First-principles data

We ran optB88-vdW//rev-vdW-DF2 on the surface reaction NH$_{3}$(ads) + F(ads) → NH$_{2}$(ads) + HF(ads) on Ir(100) (remark: not checked against measurements) and found that its ΔE$_{r}$ (each adsorbed species calculated separately) is 0.16 eV.
We ran PBE0-D3(BJ) on r²SCAN+rVV10 geometries on the reaction Si-H + H2S → Si-SH + H2 of one molecule with one Si-H bond in a-Si:H with 10 at.% H (H$_{12}$Si$_{108}$ model) (single bond picked as typical, 1.5 Å, attacked Si with H/Si neighbour counts 1/3, leaving H with 1 Si neighbours) (remark: the same calculation in r2SCAN+rVV10 missed its lab check on reaction energies; a learned potential made the glass; some cells of the glass have a lower form) and found that its final-state energy relative to the free reactant molecule and pristine glass (by-product in the gas phase, negative if exoergic) is -0.35 eV.